{"formula": "rhombohedral Fe3CoNi3", "sg": "No. 160", "xc": "MACE-MPA-0 (machine-learned potential)", "shear modulus (Hill average) [GPa]": 70.17, "Young's modulus (Hill average) [GPa]": 185.8, "elastic constant C11 [GPa]": 289.4, "elastic constant C12 [GPa]": 119.7, "elastic constant C13 [GPa]": 101.5, "elastic constant C33 [GPa]": 359.9}
{"formula": "orthorhombic BaNi2Zn3", "sg": "No. 63", "xc": "SevenNet-l3i5 (machine-learned potential)", "shear modulus (Hill average) [GPa]": 22.27, "Young's modulus (Hill average) [GPa]": 60.63, "highest zone-centre vibration of the computed cell [cm⁻¹]": 255.3, "Poisson's ratio (Hill average)": 0.361, "longitudinal speed of sound in a polycrystal [km/s]": 3.870, "transverse speed of sound in a polycrystal [km/s]": 1.804}
{"formula": "monoclinic Ta4Pt4SiGe3", "sg": "No. 8", "xc": "MACE-MPA-0 (machine-learned potential)", "shear modulus (Hill average) [GPa]": 50.53, "Young's modulus (Hill average) [GPa]": 136.6, "highest zone-centre vibration of the computed cell [cm⁻¹]": 319.8, "energy of mixing from TaPtGe and TaPtSi in the P21/m structure [meV/atom]": 6.256, "Poisson's ratio (Hill average)": 0.352, "longitudinal speed of sound in a polycrystal [km/s]": 3.881}
{"formula": "monoclinic Cd4Pt4Si3Ge", "sg": "No. 6", "xc": "PET-OMAD-S (machine-learned potential)", "remark": "doubtful: it relaxed to a cell whose proportions differ from the given one's by over 8%", "shear modulus (Hill average) [GPa]": 28.76, "Young's modulus (Hill average) [GPa]": 80.41, "highest zone-centre vibration of the computed cell [cm⁻¹]": 330.9, "energy of mixing from CdPtSi and CdPtGe in the Pnma structure [meV/atom]": 0.406, "Poisson's ratio (Hill average)": 0.398, "longitudinal speed of sound in a polycrystal [km/s]": 3.847}